Simulation summary

We ran r2SCAN on Li3Cu3As2S8 (P-4) and found that its magnetization M is 0.00 μB/atom.
We ran r2SCANh on orthorhombic Be3P2 (Cmmm, no. 65) and found that its magnetization M is 0.00 μB/atom.
We ran r2SCAN on orthorhombic Ba2Sc2O5 (Pbam, no. 55) and found that its magnetization M is 0.00 μB/atom.
We ran r2SCAN+rVV10 on orthorhombic In4GaN5 (Cmc2_1, no. 36) and found that its magnetization M is 0.00 μB/atom.
We ran r2SCAN on monoclinic Zr5Te3I (Cm, no. 8) and found that its magnetization M is 0.00 μB/atom.
When monoclinic LaBiO4 (C2/c, no. 15) is calculated with r2SCAN, the magnetization M is 0.00 μB/atom.
When K2Pt3HfS6 (R-3m) is calculated with optB86b-vdW, the magnetization M is 0.00 μB/atom.
When cubic Si11As4 (F-43m, no. 216) is calculated with r2SCANh, the magnetization M is 0.00 μB/atom.
When Mg2Zn5Al2O14H14Br4Cl2F4 (P-1) is calculated with r2SCAN+rVV10, the magnetization M is 0.00 μB/atom.
When ullmannite-type IrSbS is calculated with r2SCAN+rVV10, the magnetization M is 0.00 μB/atom.
We ran r2SCAN on tetragonal LuCuAl4 (I4/mmm, no. 139) and found that its magnetization M is 0.00 μB/atom.
We ran HSE06+D3 on calcite-type AlBO3 and found that its magnetization M is 0.00 μB/atom.
When trigonal CaTa2O6 (P-31m, no. 162) is calculated with r2SCAN, the magnetization M is 0.00 μB/atom.
We ran r2SCAN on tetragonal KNaTlBi (P4/nmm, no. 129) and found that its magnetization M is 0.00 μB/atom.
We ran r2SCAN+U on Ni7O6(SeO4) (R-3m) and found that its magnetization M is 0.00 μB/atom.
When Ca3MgAg3 (Cmcm) is calculated with PBEsol, the magnetization M is 0.00 μB/atom.
We ran r2SCAN on trigonal BaMgMn2O6 (P-31m, no. 162) (remark: the magnetic order is undecided) and found that its magnetization M is 0.60 μB/atom.
When KNbS2 (P63/mmc) is calculated with r2SCANh, the magnetization M is 0.00 μB/atom.
We ran r2SCAN on Cu4ZnAl (Amm2) and found that its magnetization M is 0.00 μB/atom.
We ran HSE06 on tetragonal Be2PdS3 (P-4m2, no. 115) and found that its magnetization M is 0.00 μB/atom.
We ran r2SCAN on orthorhombic BaSrCeO4 (Pmc2_1, no. 26) and found that its magnetization M is 0.00 μB/atom.
We ran r2SCAN on tetragonal LiCa2N8 (P4/mmm, no. 123) and found that its magnetization M is 0.00 μB/atom.
When Ga4Al6BiSb7As2 (P1) is calculated with r2SCANh, the magnetization M is 0.00 μB/atom.
When triclinic Cu4ZnTa2SbO12 (P1, no. 1) is calculated with r2SCAN+U, the magnetization M is 0.00 μB/atom.